Q: What does SG4 give for a neutral interstitial O atom in triclinic In4AlN2As3 in P1, no. 1 (30 atoms per supercell)?
A: The N(E) within ~0.4 eV of E_F is 0.113 states/eV per atom.

Task: estimate the HSE06 hybrid DFT result for rhombohedral LiSc2BiO6 in R3, no. 146.
Answer: E_f -2.41 eV per atom

Q: What does PET-OMat-S (machine-learned potential) give for monoclinic Au3Ag4In2 in C2/m, no. 12?
A: The Voigt–Reuss–Hill shear modulus is 19.53 GPa, the Hill-averaged Young's modulus is 54.60 GPa, the Poisson's ratio from the Hill-averaged bulk and shear moduli is 0.397, the polycrystalline longitudinal sound velocity is 3.055 km/s, the transverse acoustic velocity v_T in polycrystalline form is 1.261 km/s and the Debye temperature from elastic wave velocities is 159.8 K.

Task: estimate the HSE06 hybrid DFT result for ZrHgS2 in R-3m.
Answer: calculated largest E_g near the Fermi energy 0.226 eV and calculated ε(lowest unoccupied) − ε(highest occupied) 0.226 eV

Q: What does HISS+SOC give for a freestanding sheet of ordered InSe0.75S0.25 (remark: doubtful)?
A: The ionisation energy is 6.86 eV.

Q: What does r2SCAN meta-GGA give for a (110) film of Au5CuBi4 (about 12 Å thick)?
A: The N(E) within ~0.2 eV of E_F is 0.480 states/eV per atom.

Q: What does DFT (PBEsol) give for the (110) surface plane of tetragonal La5NS4 in I4/mmm, no. 139 (8.6 Å thick)?
A: The surface energy is 0.55 J/m².

Task: estimate the optPBE-vdW result for a neutral vacant Sr site (site 2 of 2) in monoclinic Sr2Au3Ag in Cm, no. 8 (pure-element reservoirs, 24-atom supercell) (remark: doubtful: it includes the strain energy of another functional's geometry).
Answer: defect formation energy 2.83 eV

Q: What does r2SCAN meta-GGA give for the (110) surface plane of cubic NbRhCuIn in F-43m, no. 216 (4.4 Å thick)?
A: The surface energy is 1.64 J/m².

Q: What does BLYP give for the (001) surface plane of monoclinic MgSn2 in C2/m, no. 12 (8.6 Å thick) (remark: doubtful)?
A: The work function φ is 3.65 eV.

Q: What does WC give for the (10-10) surface plane of hexagonal YAgSn in P6_3mc, no. 186 (16.2 Å thick)?
A: The work function φ is 4.28 eV.

Task: estimate the r2SCAN meta-GGA result for tetragonal Ta3In in P4/mmm, no. 123.
Answer: N(E) within ~0.4 eV of E_F 0.538 states/eV per atom